dissociation of adsorbed Mo(cyclo[C(CH2CH2)CHCHCHCH]) into Mo* and cyclo[C(CH2CH2)CHCHCHCH]* on Mo(110) by optB88-vdW//rev-vdW-DF2 (remark: the same calculation in rev-vdW-DF2 missed its lab check; an adsorbate's ring lies on the surface, and has nearly left its metal; the barrier may be far too high, as the path may not begin at the reactant's lowest pose) => activation energy from the adsorbed reactant 0.44 eV